First-principles data

Compound	Space group	Case	Method	Remark	Result
Ni3CuSn3	Cm	(010) surface, 8.1 Å film	HSE06	-	density of states within about 0.2 eV of the Fermi level 0.390 states/eV per atom
Au4SnY	P4/mmm	Vac_Y^0 center, pure-element reservoirs, 24-atom supercell	r2SCAN+SOC	-	formation energy 4.0 eV
Ni5Pd2Pt2	C2/m	(0 0 1) surface plane, thickness t = 11.0 Å	HSE06	-	density of states within about 0.2 eV of the Fermi level 0.285 states/eV per atom; spin polarisation near the Fermi level -20.75 %; largest spin moment on one atom 1.383 μB
C3Hf2V2	C2/m	(0 0 1) surface plane, thickness t = 5.0 Å	HISS	-	density of states within about 0.2 eV of the Fermi level 0.445 states/eV per atom
AlAu	Pnma	Zn_Al center, doped with 6.25% zinc	LDA	-	density of states within about 0.4 eV of the Fermi level 0.238 states/eV per atom
RhZn2Al6	P-62m	-	MACE-MPA-0 (machine-learned potential)	-	volume 16 Å³ per atom
O8Sn5Zn3	P4mm	-	r2SCAN+rVV10	-	density 5.838 g/cm³; mean distance to the nearest neighbour 2.060 Å; lattice constant a 5.439 Å; lattice constant c 8.822 Å; mean distance from Zn to its 4 nearest neighbours 1.987 Å
TiW2MoAl12	Pmm2	-	r2SCAN	-	density of states within about 0.4 eV of the Fermi level 0.368 states/eV per atom
CdMg2Se3	Cc	-	HSE12	-	computed band gap 3.2 eV
silver astatide	F-43m	(1 1 0) surface plane, thickness t = 14.1 Å	HISS	doubtful: the cells may differ in a second way, such as a distortion that only some of them made, so their differences needn't come from the stated change	ionization potential 6.5 eV
ZrAl2Si	I4/mmm	Sn substituting for Al, 1 in 18	SG4	-	density of states within about 0.4 eV of the Fermi level 0.377 states/eV per atom
AgAu3Sn	C2/c	-	PBEsol	without LO-TO splitting	highest zone-center phonon frequency 147 cm⁻¹